Simulation summary

PbCaBa in P6$_3$/mmc, #194 | DFT (PBE) | calculated band gap 0.00 eV
Hg$_2$Ca$_2$Po in P$\bar{3}$m1, #164 | r2SCAN meta-GGA | calculated band gap 0.00 eV
MoMgPb$_2$O$_6$ in R3, #146 | HSE06 hybrid DFT | calculated band gap 2.44 eV
Rb$_2$S$_2$ in Immm, #71 | DD-r²SCANH with spin-orbit coupling | calculated band gap 4.31 eV